According to harmonic transition-state theory on r²SCAN+rVV10//rev-vdW-DF2, the CNH2* → NH2* + C* step on silicon-terminated C54-TiSi2(111) (remark: the same calculation in rev-vdW-DF2 missed its lab check on barriers) has a log10 of the forward rate constant in s⁻¹ (200 °C) of 7.6, a log10 of the forward rate constant in s⁻¹ (300 °C) of 8.5 and a log10 of the forward rate constant in s⁻¹ (400 °C) of 9.3.